First-principles data

* hexagonal ZrNi2Si (space group No. 194): MACE-MPA-0 (machine-learned potential) single-crystal elastic constant C44 95.30 GPa, ν (Hill average) 0.271, speed of sound (longitudinal, polycrystalline) 6.534 km s⁻¹, transverse elastic wave velocity in the polycrystal 3.664 km s⁻¹, Debye temperature from elastic constants 503.7 K
* tetragonal MgCN2(110) slab (space group No. 122), d_slab = 9.5 Å: PBEsol (remark: doubtful: the cells may differ in a second way, such as a distortion that only some of them made, so their differences needn't come from the stated change) CBM depth below vacuum 2.29 eV
* orthorhombic Ta5Cr(100) slab (space group No. 65), d_slab = 9.2 Å: HSE06 D(E) averaged from about 0.2 eV below to about 0.2 eV above EF 0.852 states/eV per atom
* tetragonal VAgGa (space group No. 129), tantalum incorporated on the vanadium sublattice, site fraction 1/8: r2SCAN+rVV10 substitution energy E_sub 0.51 eV
* Mg8O2AsS5 (space group Cm), far pair: r2SCAN calculated max. energy gap near EF 1.719 eV, calculated highest occupied to lowest unoccupied eigenvalue gap 0.625 eV
* tetragonal NbAu2Zn3(110) slab (space group No. 123), d_slab = 8.1 Å: r2SCAN D(E) averaged from about 0.2 eV below to about 0.2 eV above EF 0.362 states/eV per atom
* Sr2AlNbO6 (space group Fm-3m), Na substituting for Sr, 7.14% Na: HSE06 calculated highest occupied to lowest unoccupied eigenvalue gap 0.000 eV
* trigonal Cs2NaMnH6(11-20) slab (space group No. 164), d_slab = 6.2 Å: MACE-MPA-0 (machine-learned potential) surface energy per unit area 0.19 J m-2
* Ba2YS3 (space group C2/m), (010) surface, 12.6 Å film: r2SCAN D(E) averaged from about 0.2 eV below to about 0.2 eV above EF 0.415 states/eV per atom
* hexagonal Ba3As2P (space group No. 189), neutral vacancy on the barium sublattice (site 1 of 2), 36-site supercell: rev-vdW-DF2 (remark: doubtful: the moment doesn't fit the electron count, so bands are partly filled on this k-mesh) net μ_spin per cell 1.696 Bohr magnetons, maximum atom-resolved spin moment 0.116 Bohr magnetons
* ScInS2 (space group P63/mmc), Te substituting for S, 1 in 16: r2SCAN+D3(BJ) (remark: doubtful: the cells may differ in a second way, such as a distortion that only some of them made, so their differences needn't come from the stated change) substitution energy E_sub 1.33 eV
* Sc2ZrPd3 (space group P4/mmm), neutral B interstitial, 24-atom cell, from the pure elements: N12 (remark: doubtful: it includes the strain energy of another functional's geometry) defect formation enthalpy ΔHf -0.81 eV